Calculated properties

Formula & Symmetry & Case & Method & Remark & Result \\
\hline
tetragonal Al$_3$Nb (niobium trialuminide) & I4/mmm & oxygen atoms inserted at random interstitial positions, D0₂₂ structure, 6.2 defects per 100 lattice sites, static lattice, directionally averaged & PBEsol + Kubo-Greenwood & not checked against measurements; over 15% unsure, as the sampled cells differ; the extrapolation to zero broadening is over 20% unsure; the cells have too few levels near the Fermi level for a sure extrapolation; the true value may be far higher, owing to localization; the host has few or slow carriers, so it may be off severalfold & ρ$_{res}$ 426 micro-ohm cm; residual resistivity per unit defect concentration 68 μΩ cm per % of sites \\
orthorhombic TiSi$_2$ (titanium disilicide) & Fddd & anti-site disordering, degree of long-range order η = 0.51, 1 for perfect order, 0 for a random alloy, no lattice vibrations, isotropic average & LDA + Kubo-Greenwood on PBEsol geometries & not checked against measurements; the lattice partly rebuilt itself on relaxing; a cell changed shape, which a film might not allow; not fully relaxed & ρ$_{res}$ 165 micro-ohm cm \\
tetragonal Mo$_2$N (dimolybdenum nitride) & I4$_1$/amd & random distribution of nitrogen vacancies, c = 3.1/100 per lattice site, or 9% relative to N sites only, static ions, directional average & LDA + Kubo-Greenwood on PBEsol geometries & not checked against measurements; the perfect host distorts too; even the perfect host changes shape in PBEsol, so it may not keep this structure & ρ$_{res}$ 55.4 micro-ohm cm; residual resistivity per unit defect concentration 18 μΩ cm per % of sites \\
cubic TaN (tantalum nitride) & Fm$\bar{3}$m & randomly distributed Al_Ta substitutional defects, c = 2.9/100 per lattice site, or 6% relative to Ta sites only, static ions, directional average & LDA + Kubo-Greenwood on PBEsol geometries & not checked against measurements; unreliable and perhaps mostly an artifact, as the method gives even the perfect crystal a sizable resistivity; the perfect host distorts too; part may come from the host's own distortion & ρ$_{res}$ 41.3 micro-ohm cm; residual resistivity per unit defect concentration 14 μΩ cm per % of sites \\
cubic TiC (titanium carbide) & Fm$\bar{3}$m & randomly distributed O_C substitutional defects, c = 12.0/100 per lattice site, or 24% relative to C sites only, static ions, directional average & PBEsol + Kubo-Greenwood & not checked against measurements & ρ$_{res}$ 57.4 micro-ohm cm; residual resistivity per unit defect concentration 4.8 μΩ cm per % of sites \\
ZrN & Fm-3m & randomly placed C atoms on N sites, 5.8 per 100 lattice sites, or 12% of the N sites, atoms at rest, averaged over directions & r2SCAN + Kubo-Greenwood on PBEsol geometries & not checked against measurements & ρ$_{res}$ 3.3 micro-ohm cm; residual resistivity per unit defect concentration 0.57 μΩ cm per % of sites \\
cubic Mo (molybdenum) & Im$\bar{3}$m & nitrogen atoms inserted at random interstitial positions, c = 6.0/100 per lattice site, no phonons, direction-averaged & PBEsol + Kubo-Greenwood & not checked against measurements & ρ$_{res}$ 34.6 micro-ohm cm; residual resistivity per unit defect concentration 5.8 μΩ cm per % of sites \\
tetragonal Ru$_2$Al$_3$ & I4/mmm & anti-site disordering, degree of long-range order η = 0.75, 1 for perfect order, 0 for a random alloy, no lattice vibrations, isotropic average & r2SCAN + Kubo-Greenwood on PBEsol geometries & not checked against measurements; the true value may be far higher, owing to localization; run without spin, though such a defect may be magnetic & ρ$_{res}$ 303 micro-ohm cm \\
cubic CoAl (cobalt aluminide) & Pm$\bar{3}$m & randomly distributed Co_Al substitutional defects, 6.1 defects per 100 total sites or 12% of Al sites, initial moments parallel, no phonons, isotropic average, spin-up and spin-down conductivities summed & LDA + Kubo-Greenwood on PBEsol geometries & not checked against measurements; the extrapolation to zero broadening is over 20% unsure; spin mixing could raise it & ρ$_{res}$ 96.7 micro-ohm cm; residual resistivity per unit defect concentration 16 μΩ cm per % of sites \\
orthorhombic NiSi (nickel monosilicide) & Pnma & anti-site disordering, degree of long-range order η = 0.75, 1 for perfect order, 0 for a random alloy, no lattice vibrations, isotropic average & PBEsol + Kubo-Greenwood & not checked against measurements; the lattice partly rebuilt itself on relaxing; a cell changed shape, which a film might not allow; not fully relaxed & ρ$_{res}$ 104 micro-ohm cm \\